Calculated properties

Compound & System & Theory & Remark & ¹⁷O isotropic hyperfine coupling constant [MHz] & Anisotropic part b of the ¹⁷O hyperfine interaction (A∥ = a$_{iso}$ + 2b) [MHz] \\
\hline
α-Al$_2$O$_3$ & sodium at the aluminum position, charge +1, spin 3/2, about C3 symmetry, nucleus: O with 4 Al at 1.87 to 2.03 Å, 2.17 Å from the atom with the most spin, mean of 3 alike & r2SCAN on HSE06 geometries & the ground state is unsure; in a test radical the isotropic part was over 25% off the all-electron value & -20.6 & -16.1 \\